{"formula": "tetragonal ZnPt3V2", "sg": "P4/mmm, #123", "case": "[001] axis strained uniaxially by +0.75%", "xc": "PBEsol", "remark": "without LO-TO splitting", "maximum zone-center phonon frequency (no LO-TO splitting) [cm-1]": 308}
{"formula": "orthorhombic CuTa5", "sg": "Cmmm, #65", "xc": "r2SCAN", "remark": "without LO-TO splitting", "maximum zone-center phonon frequency (no LO-TO splitting) [cm-1]": 185}
{"formula": "Ruddlesden-Popper barium orthostannate", "sg": "I4/mmm, #139", "case": "biaxial ε_∥ = +1.6%, (001) plane", "xc": "HSE06", "calculated bandgap [eV]": 4.23}
{"formula": "Ag4Sn2S2TeSe3", "sg": "P1", "xc": "HISS", "electron effective mass m* [m0]": 0.15}
{"formula": "orthorhombic Ga2InSb3", "sg": "Cmc2_1, #36", "xc": "PBEsol", "volume [Å³ per atom]": 30.5}
{"formula": "BeCd2Se3", "sg": "Cc", "xc": "r2SCAN", "lowest zone-center optical phonon frequency (negative if imaginary) [cm-1]": 43.09, "ε_∞ (isotropic average)": 6.290, "n_∞ (orientational average)": 2.508}
{"formula": "orthorhombic AlCo3W2", "sg": "Cmmm, #65", "xc": "PET-OMat-S (machine-learned potential)", "enthalpy of formation [eV per atom]": -0.11}
{"formula": "monoclinic BiLaRbKSe4", "sg": "P2/m, #10", "xc": "PET-OMat-S (machine-learned potential)", "volume [Å³ per atom]": 33.2}
{"formula": "rhombohedral NiPt2CoSi2", "sg": "R3m, #160", "xc": "PBEsol", "elastic stiffness c33 [GPa]": 213.5, "elastic stiffness c44 [GPa]": 89.86, "Poisson's ratio (Voigt–Reuss–Hill average)": 0.347, "polycrystalline P-wave velocity [km/s]": 5.120, "polycrystalline transverse sound velocity [km/s]": 2.481, "Θ_D (elastic) [K]": 349.0}
{"formula": "Sr2CuGe", "sg": "R3m", "xc": "PBEsol", "basal-plane ρλ [10⁻¹⁶ Ω m²]": 17.07, "Poisson's ratio (Voigt–Reuss–Hill average)": 0.289}
{"formula": "Hg5Zn2Se7", "sg": "I-4m2", "xc": "Stillinger-Weber (force field)", "elastic stiffness c44 [GPa]": 22.77, "Poisson's ratio (Voigt–Reuss–Hill average)": 0.335, "polycrystalline P-wave velocity [km/s]": 3.306, "polycrystalline transverse sound velocity [km/s]": 1.646, "Θ_D (elastic) [K]": 184.4}
{"formula": "trigonal Cd6S3Se2Te", "sg": "P31m, #157", "xc": "r2SCAN", "electron effective mass m* [m0]": 0.13}
{"formula": "2H-tungsten telluride", "case": "biaxial ε_∥ = +2.4%, (0001) plane", "xc": "LDA", "volume [Å³ per atom]": 25.1}
{"formula": "InAl3P3Bi", "sg": "P3m1", "case": "at 1.5 GPa", "xc": "LDA", "electronic density of states near the Fermi level (within about 0.2 eV) [states/eV per atom]": 0.112}
{"formula": "orthorhombic Pb2Y", "sg": "Cmcm, #63", "case": "biaxial ε_∥ = +0.75%, (100) plane", "xc": "PBEsol", "electronic density of states near the Fermi level (within about 0.2 eV) [states/eV per atom]": 0.484, "E_strain [meV atom⁻¹]": 0.869, "half-trace of the in-plane stress tensor (compression negative) [GPa]": 0.684}
{"formula": "RbCsAu4P2", "sg": "I-4m2", "xc": "evGW0@r2SCAN", "calculated lowest direct bandgap [eV]": 1.350}